Computed values

Q: What does r2SCAN+U and HSE06 give for NiW<sub>3</sub>(PO<sub>4</sub>)<sub>6</sub> (space group P1) (remark: signs depend on the cell's orientation)?
A: The piezoelectric modulus e<sub>31</sub> is 0.13 C m⁻², the piezoelectric modulus e<sub>32</sub> is 0.12 C m⁻², the piezoelectric modulus e<sub>33</sub> is -0.13 C m⁻², the piezoelectric modulus e<sub>34</sub> is -0.04 C m⁻², the piezoelectric modulus e<sub>35</sub> is 0.04 C m⁻² and the piezoelectric modulus e<sub>36</sub> is -0.04 C m⁻².

Q: What does DFT (r2SCAN) give for defect chalcopyrite CdAl<sub>2</sub>S<sub>4</sub> (remark: signs depend on the cell's orientation)?
A: The piezoelectric modulus e<sub>14</sub> is 0.25 C m⁻², the piezoelectric modulus e<sub>15</sub> is -0.11 C m⁻², the piezoelectric modulus e<sub>31</sub> is -0.07 C m⁻² and the piezoelectric modulus e<sub>36</sub> is 0.26 C m⁻².

Q: What does DFT (r2SCAN) give for CuCo<sub>4</sub>InSe<sub>8</sub> (space group F-43m) (remark: signs depend on the cell's orientation)?
A: The piezoelectric modulus e<sub>14</sub> is 0.20 C m⁻².

Q: What does r2SCAN+rVV10 and r2SCAN give for LaInGeS<sub>4</sub> (space group P2<sub>1</sub>) (remark: signs depend on the cell's orientation)?
A: The piezoelectric modulus e<sub>34</sub> is -0.01 C m⁻² and the piezoelectric modulus e<sub>36</sub> is -0.10 C m⁻².

Task: estimate the DFT (r2SCAN) result for ScSbO3 (space group R3m) (remark: signs depend on the cell's orientation).
Answer: piezoelectric modulus e<sub>15</sub> -1.09 C m⁻², piezoelectric modulus e<sub>22</sub> 0.50 C m⁻², piezoelectric modulus e<sub>31</sub> -0.89 C m⁻² and piezoelectric modulus e<sub>33</sub> -0.69 C m⁻²

Task: estimate the r2SCAN+U and HSE06 result for CaY<sub>3</sub>Ti<sub>4</sub>O<sub>12</sub> (space group P1) (remark: signs depend on the cell's orientation).
Answer: piezoelectric modulus e<sub>31</sub> 0.01 C m⁻², piezoelectric modulus e<sub>32</sub> -0.02 C m⁻², piezoelectric modulus e<sub>33</sub> -0.27 C m⁻², piezoelectric modulus e<sub>34</sub> -0.27 C m⁻², piezoelectric modulus e<sub>35</sub> -0.11 C m⁻² and piezoelectric modulus e<sub>36</sub> -0.09 C m⁻²

Task: estimate the r2SCAN+U and HSE06 result for GeV3O9 (space group Cc) (remark: signs depend on the cell's orientation).
Answer: piezoelectric modulus e<sub>31</sub> -0.05 C m⁻², piezoelectric modulus e<sub>32</sub> -0.03 C m⁻², piezoelectric modulus e<sub>33</sub> 0.07 C m⁻² and piezoelectric modulus e<sub>35</sub> 0.05 C m⁻²

Task: estimate the r2SCAN+U and HSE06 result for Zn<sub>2</sub>MnTaO<sub>6</sub> (space group P1) (remark: signs depend on the cell's orientation).
Answer: piezoelectric modulus e<sub>21</sub> -0.40 C m⁻², piezoelectric modulus e<sub>22</sub> 0.06 C m⁻², piezoelectric modulus e<sub>23</sub> 0.23 C m⁻², piezoelectric modulus e<sub>24</sub> 0.07 C m⁻², piezoelectric modulus e<sub>25</sub> -0.24 C m⁻² and piezoelectric modulus e<sub>26</sub> -0.14 C m⁻²

Task: estimate the r2SCAN+rVV10 and r2SCAN result for Ag<sub>2</sub>HgSiTeS<sub>3</sub> (space group Cm) (remark: signs depend on the cell's orientation).
Answer: piezoelectric modulus e<sub>31</sub> 0.23 C m⁻², piezoelectric modulus e<sub>32</sub> 0.08 C m⁻², piezoelectric modulus e<sub>33</sub> 0.08 C m⁻² and piezoelectric modulus e<sub>35</sub> 0.02 C m⁻²

Task: estimate the DFT (r2SCAN) result for InGeF<sub>7</sub> (space group P2<sub>1</sub>) (remark: signs depend on the cell's orientation).
Answer: piezoelectric modulus e<sub>34</sub> 0.03 C m⁻² and piezoelectric modulus e<sub>36</sub> 0.24 C m⁻²

Q: What does r2SCAN+rVV10 and r2SCAN give for monoclinic K2SmP2S7 (space group C2, No. 5) (remark: signs depend on the cell's orientation)?
A: The piezoelectric modulus e<sub>34</sub> is 0.00 C m⁻² and the piezoelectric modulus e<sub>36</sub> is 0.02 C m⁻².

Q: What does r2SCAN+rVV10 and HSE06 give for ZnMnTeSe (space group R3m) (remark: signs depend on the cell's orientation)?
A: The piezoelectric modulus e<sub>15</sub> is 0.00 C m⁻², the piezoelectric modulus e<sub>22</sub> is -0.03 C m⁻², the piezoelectric modulus e<sub>31</sub> is -0.05 C m⁻² and the piezoelectric modulus e<sub>33</sub> is 0.12 C m⁻².